Computed values

compound  space group  system  functional  lattice parameter along the a axis [angstrom]  avg. dopant–NN distance (16 neighbors) [angstrom]  atomic volume change ΔΩ/Ω0 [%]
Mn4MoTi  F-43m  Sc at the Ti position (Sc_{Ti}), sublattice concentration 1/4  r2SCAN  6.672  2.823  1.121